rev-vdW-DF2 gives ordered Sn<sub>0.5</sub>Si<sub>0.125</sub>Ge<sub>0.375</sub> (Pmm2, no. 25) (+4.5% [001]/[100] shear strain) a density of states within about 0.2 eV of the Fermi level of 0.144 states/eV per atom, an energy relative to the unstrained cell of 5.890 meV/atom and a shear stress of 1.379 GPa. MS-PBEl predicts that Ta<sub>3</sub>Cr (Immm, no. 71) has a density of states within about 0.2 eV of the Fermi level of 0.949 states/eV per atom and a mean Fermi velocity of 4.259 10⁵ m/s. LDA gives AlRuGa (Cmcm, no. 63) (remark: doubtful: the average over energy may be far from the value at the Fermi level itself, and can even change the other way) a density of states within about 0.2 eV of the Fermi level of 0.220 states/eV per atom. HSE06 gives VPd<sub>2</sub>Au (P4/mmm, no. 123) a density of states within about 0.2 eV of the Fermi level of 0.696 states/eV per atom and a mean Fermi velocity of 4.663 10⁵ m/s. PBEsol predicts that Ga<sub>2</sub>AlP<sub>2</sub>As (P-3m1, no. 164) (external pressure of 4.5 GPa) has a density of states within about 0.2 eV of the Fermi level of 0.407 states/eV per atom. HISS+SOC predicts that Ca<sub>2</sub>Cu<sub>3</sub>Sn (R-3m, no. 166) has a density of states within about 0.2 eV of the Fermi level of 0.346 states/eV per atom. r2SCAN gives TiNbVW (F-43m) (at 1.5 GPa) a density of states within about 0.2 eV of the Fermi level of 1.594 states/eV per atom and a mean Fermi velocity of 3.893 10⁵ m/s. r2SCAN predicts that Ga2Al2N3Sb (Cmm2) has a density of states within about 0.2 eV of the Fermi level of 0.290 states/eV per atom, a shear modulus (Hill average) of 52.81 GPa, a Young's modulus (Hill average) of 139.2 GPa, a Poisson's ratio (Hill average) of 0.318, a longitudinal speed of sound in a polycrystal of 6.232 km/s and a transverse speed of sound in a polycrystal of 3.220 km/s. HLE17 gives RaPdI6 (R-3m) a density of states within about 0.2 eV of the Fermi level of 0.366 states/eV per atom. r2SCAN gives ordered In<sub>0.5</sub>Ga<sub>0.5</sub>Sb<sub>0.75</sub>As<sub>0.25</sub> (P3m1, no. 156) a density of states within about 0.2 eV of the Fermi level of 0.058 states/eV per atom. r2SCAN gives Y<sub>2</sub>PdCd (P4/mmm, no. 123) a density of states within about 0.2 eV of the Fermi level of 0.568 states/eV per atom, a mean Fermi velocity of 5.331 10⁵ m/s, a Drude plasma energy (mean over directions) of 4.603 eV, a Drude plasma energy (in the basal plane) of 4.772 eV, a Drude plasma energy (along c) of 4.243 eV and a resistivity times mean free path, ρλ (mean over directions) of 13.93 10⁻¹⁶ Ω m². SCAN+rVV10 gives BiTe2 (P-1) a density of states within about 0.2 eV of the Fermi level of 0.347 states/eV per atom. HSE12s predicts that diiron silicide (Fe<sub>2</sub>Si) (P-3m1, no. 164) (+1.5% [0001]/[11-20] shear strain) has a density of states within about 0.2 eV of the Fermi level of 0.304 states/eV per atom, a spin polarisation near the Fermi level of -21.82 %, a largest spin moment on one atom of 3.298 μB, an energy relative to the unstrained cell of -26.96 meV/atom and a shear stress of -0.495 GPa. LDA gives Ir<sub>2</sub>Ag (I4/mmm, no. 139) a density of states within about 0.2 eV of the Fermi level of 0.880 states/eV per atom and a mean Fermi velocity of 3.718 10⁵ m/s. AM05 gives AgSn (P2<sub>1</sub>/m, no. 11) a density of states within about 0.2 eV of the Fermi level of 0.361 states/eV per atom and a mean Fermi velocity of 9.562 10⁵ m/s. PBEsol gives SiW (P4/nmm, no. 129) a density of states within about 0.2 eV of the Fermi level of 0.229 states/eV per atom, a mean Fermi velocity of 4.890 10⁵ m/s, a Drude plasma energy (mean over directions) of 3.356 eV, a Drude plasma energy (in the basal plane) of 3.342 eV, a Drude plasma energy (along c) of 3.385 eV and a resistivity times mean free path, ρλ (mean over directions) of 25.81 10⁻¹⁶ Ω m².